DFT results

Ca2Pd4AgSb3 (space group P-4m2) by r2SCAN meta-GGA => Fermi-level density of states g(EF) in the presence of SOC 0.46 per eV per atom
Rh₅Sc₂SiB₂ (space group P4/mbm, No. 127) by r2SCAN meta-GGA => average volume per atom 12.9 Å^3/atom
SrLaIrO6 (space group P-31c) by r2SCAN meta-GGA => Ir–O nearest-neighbor distance 1.90 Å, La–O nearest-neighbor distance 2.39 Å, Sr–O nearest-neighbor distance 2.52 Å
PtIr₂RuLa₆ (space group R3, No. 146) by r2SCAN meta-GGA => small-sphere absorption in water over the 400–700 nm range 14 μm²/μm³, small-sphere absorption in water over the 700–1350 nm range 5.9 μm²/μm³